{"compound": "hexagonal La2O3", "space_group": "P-3m1", "system": "Mn on La's site, charge 0, spin 2, about C1 symmetry, nucleus: La with 7 O at 2.35 to 2.73 Å, 3.38 Å from the atom with the most spin, mean of 2 alike", "method": "DD-PBE0 on HSE06 geometries", "Voronoi atomic spin population ρ [electrons]": 0.002}
{"compound": "monoclinic HfO₂", "space_group": "P2₁/c", "system": "Hf-site Ba complexed with F in an interstitial position, charge 0, spin 1/2, about C1 symmetry, nucleus: Hf with 7 O at 2.05 to 2.26 Å, 2.23 Å from the atom with the most spin", "method": "PBEsol on HSE06 geometries", "remark": "a lower, rearranged state exists", "Voronoi atomic spin population ρ [electrons]": -0.006}
{"compound": "monoclinic ZrO2", "space_group": "P21/c", "system": "Ge on Zr's site next to Nb on Zr's site, charge -2, spin 1/2, about C1 symmetry, nucleus: Zr with 7 O at 2.05 to 2.28 Å, 3.42 Å from the atom with the most spin", "method": "DD-PBE0 on HSE06 geometries", "Voronoi atomic spin population ρ [electrons]": 0.008}
{"compound": "4H-SiC", "space_group": "P63mc", "system": "Pt on Si's site, 4H polytype, charge -2, spin 1, on the hexagonal site of Si, about C3v symmetry, nucleus: C with 4 Si at 1.87 to 1.91 Å, 4.8 Å from the atom with the most spin, mean of 3 alike", "method": "r2SCAN on HSE06 geometries", "remark": "the ground state is unsure", "Voronoi atomic spin population ρ [electrons]": 0.008}
{"compound": "zinc-blende SiGe", "space_group": "F-43m", "system": "interstitial F next to interstitial O, an ordered alloy, charge 0, spin 1/2, about Cs symmetry, nucleus: Si with 1 O at 1.62 Å, 1 F at 1.69 Å and 2 Ge at 2.37 Å, 2.85 Å from the atom with the most spin", "method": "PBEsol on HSE06 geometries", "remark": "this charge is never the stable one; sensitive to the k-mesh", "Voronoi atomic spin population ρ [electrons]": 0.056}
{"compound": "diamond cubic Si", "space_group": "Fd-3m", "system": "Au on Si's site next to interstitial vanadium (V, which isn't a vacancy), charge -1, spin 3/2, about C3v symmetry, nucleus: Si with 4 Si at 2.32 to 2.36 Å, 4.81 Å from the atom with the most spin, mean of 3 alike", "method": "DFT-HSE06", "remark": "sensitive to the k-mesh", "Voronoi atomic spin population ρ [electrons]": 0.019, "s contribution to the site's PAW-sphere spin magnetisation [electrons]": 0.005, "Np↑ − Np↓ in the atom's PAW sphere [electrons]": 0.001, "d-orbital spin population in the atom's PAW sphere [electrons]": 0.002}
{"compound": "tetragonal HfSiO₄", "space_group": "I4₁/amd", "system": "O-site N complexed with Si-site P, charge +1, spin 1/2, about Cs symmetry, nucleus: P with 3 O at 1.54 Å and 1 N at 1.63 Å, part of the defect, 1.63 Å from the atom with the most spin", "method": "DD-PBE0 on HSE06 geometries", "Voronoi atomic spin population ρ [electrons]": 0.014}
{"compound": "wurtzite GaN", "system": "N-site F complexed with Ga-site Fe, charge +2, spin 5/2, about Cs symmetry, nucleus: F with 1 Fe at 2.10 Å and 3 Ga at 2.21 to 2.31 Å, part of the defect, 2.1 Å from the atom with the most spin", "method": "PBEsol on HSE06 geometries", "Voronoi atomic spin population ρ [electrons]": 0.083}